4H-SiC, F<sub>C</sub>–v<sub>Si</sub> pair, h site of C, k site of Si, net magnetization 0 μB in the -1 charge state and 1 μB in the -2 charge state, -2 charge state in a metastable structure by DD-r2SCAN → trap level E<sub>t</sub> − E<sub>v</sub> (2-/-) 2.83 eV, trap depth E<sub>c</sub> − E<sub>t</sub> (2-/-) 0.67 eV
2H-WSe2 (space group P63/mmc), Au on W's site by G₀W₀@r2SCAN + r2SCAN+rVV10 relaxation energies (remark: spin-orbit coupling matters here, and is left out; less sure for a partly filled d or f shell; a doubtful quasiparticle; not converged with the cell's size; not checked against measurements) → trap level E<sub>t</sub> − E<sub>v</sub> (-/0) 0.97 eV
β-Si3N4 (space group P63/m), Si on N's site next to a vacancy of N, in its lowest form at each charge by DFT-HSE06 (remark: its two charges lie on unlike sites or axes; not checked against measurements) → trap level E<sub>t</sub> − E<sub>v</sub> (0/+) 1.85 eV, pressure coefficient of ε(+1/0) − E<sub>V</sub> 8 meV/GPa, d(E<sub>C</sub> − E<sub>T</sub>)/dp, +1/0 level 6 meV/GPa
magnesium atom replacing molybdenum in a free-standing 2H-MoS<sub>2</sub> monolayer by r2SCAN+rVV10 (remark: such values missed their lab check) → trap level E<sub>t</sub> − E<sub>v</sub> (0/+) -0.03 eV, trap depth E<sub>c</sub> − E<sub>t</sub> (0/+) 1.80 eV, vacuum-aligned ε(+1/0) -6.19 eV, trap level E<sub>t</sub> − E<sub>v</sub> (-/0) 0.93 eV, trap depth E<sub>c</sub> − E<sub>t</sub> (-/0) 0.84 eV, vacuum-aligned ε(0/-1) -5.23 eV
monoclinic HfO<sub>2</sub>, substitutional vanadium impurity at the Hf site by DFT-HSE06 (remark: less sure for a partly filled d or f shell; the host's gap may be too narrow; this method missed its lab check) → trap level E<sub>t</sub> − E<sub>v</sub> (0/+) 1.60 eV, trap depth E<sub>c</sub> − E<sub>t</sub> (0/+) 4.08 eV, trap level E<sub>t</sub> − E<sub>v</sub> (-/0) 2.44 eV, trap depth E<sub>c</sub> − E<sub>t</sub> (-/0) 3.25 eV, trap level E<sub>t</sub> − E<sub>v</sub> (2-/-) 4.66 eV, trap depth E<sub>c</sub> − E<sub>t</sub> (2-/-) 1.03 eV
F adatom on freestanding monolayer 1T-ZrS<sub>2</sub> by dielectric-dependent range-separated hybrid r2SCAN (remark: a shallow level, mostly set by the cell's size; depends on the cell's size; one charge is never the lowest in HSE06 (negative U); such values missed their lab check) → trap level E<sub>t</sub> − E<sub>v</sub> (-/0) 0.63 eV, trap depth E<sub>c</sub> − E<sub>t</sub> (-/0) 2.23 eV, vacuum-aligned ε(0/-1) -6.88 eV
one Al atom inserted into a silicon-rich a-SiN:H network containing 13% hydrogen, averaged over the lowest-energy site in each cell by DD-PBE0 on r2SCAN geometries (remark: not checked against measurements; the glass is a bond-switching model; a charge between them is left out, as it didn't stay on the guest) → trap level E<sub>t</sub> − E<sub>v</sub> (+/3+) 0.45 eV
cubic BN (space group F-43m), Ni<sub>B</sub> center, minimum-energy configuration at every charge state by DFT-r2SCAN (remark: not checked against measurements) → trap level E<sub>t</sub> − E<sub>v</sub> (-/0) 2.42 eV, pressure coefficient of ε(0/-1) − E<sub>V</sub> 5 meV/GPa, d(E<sub>C</sub> − E<sub>T</sub>)/dp, 0/-1 level -2 meV/GPa
anatase TiO<sub>2</sub> (space group I4<sub>1</sub>/amd), Pd<sub>i</sub> center by r2SCAN with HSE06 band edges (remark: a lower state may be missing; less sure for a partly filled d or f shell; an unsure finite-size correction; the host's gap is unsure) → trap level E<sub>t</sub> − E<sub>v</sub> (2+/4+) 1.39 eV, trap depth E<sub>c</sub> − E<sub>t</sub> (2+/4+) 2.25 eV
2H-MoSe<sub>2</sub>, P<sub>Se</sub> center by r2SCAN+rVV10 with HSE06 band edges (remark: may be too deep; only probably shallow; this method missed its lab check) → trap level E<sub>t</sub> − E<sub>v</sub> (-/0) 0.10 eV, trap depth E<sub>c</sub> − E<sub>t</sub> (-/0) 1.30 eV
Al<sub>5</sub>Y<sub>3</sub>O<sub>12</sub> garnet, Ti<sub>i</sub> center by DD-RSH-CAM (remark: a lower state may be missing; less sure for a partly filled d or f shell; a charge may not be stable; the carriers may be the host's own; the host's gap may be too wide; this method missed its lab check) → trap level E<sub>t</sub> − E<sub>v</sub> (-/0) 7.43 eV, trap depth E<sub>c</sub> − E<sub>t</sub> (-/0) 0.66 eV, trap level E<sub>t</sub> − E<sub>v</sub> (2-/-) 7.49 eV, trap depth E<sub>c</sub> − E<sub>t</sub> (2-/-) 0.59 eV
diamond cubic Si (space group Fd-3m), Au<sub>Si</sub>–C<sub>Si</sub> pair, total magnetic moment 1 μB for q = 0 and 2 μB for q = -1 by HISS (remark: the spin is unsure; this method missed its lab check) → trap level E<sub>t</sub> − E<sub>v</sub> (-/0) 0.73 eV, trap depth E<sub>c</sub> − E<sub>t</sub> (-/0) 0.69 eV
monoclinic ZrO2 (space group P21/c), Te on O's site, on the O site with 3 Zr neighbours at a mean 2.09 Å, net spin 1 μB at charge +1 and 0 μB at charge 0 by DFT-HSE06 (remark: it has rearranged away from the named sites; one charge is never the lowest (negative U)) → trap level E<sub>t</sub> − E<sub>v</sub> (0/+) 2.65 eV, trap depth E<sub>c</sub> − E<sub>t</sub> (0/+) 2.64 eV
B4 ZnO, N<sub>i</sub> center, total magnetic moment 2 μB for q = +1 and 1 μB for q = 0 by DFT-r2SCAN (remark: this method missed its lab check) → trap level E<sub>t</sub> − E<sub>v</sub> (0/+) 1.14 eV, trap depth E<sub>c</sub> − E<sub>t</sub> (0/+) 0.12 eV
alpha-Al<sub>2</sub>O<sub>3</sub>, Pt<sub>Al</sub> center by DD-RSH-CAM (remark: spin-orbit coupling matters here, and is left out; not converged with the cell's size; less sure for a partly filled d or f shell; the carriers may be the host's own; a charge may not be stable; the host's gap may be too wide) → trap level E<sub>t</sub> − E<sub>v</sub> (2+/3+) 0.61 eV, trap depth E<sub>c</sub> − E<sub>t</sub> (2+/3+) 9.37 eV
corundum-type Ga<sub>2</sub>O<sub>3</sub>, Au<sub>Ga</sub> center by r2SCAN with HSE06 band edges (remark: spin-orbit coupling matters here, and is left out; less sure for a partly filled d or f shell; the host's gap may be too narrow) → trap level E<sub>t</sub> − E<sub>v</sub> (2-/-) 3.68 eV, trap depth E<sub>c</sub> − E<sub>t</sub> (2-/-) 0.96 eV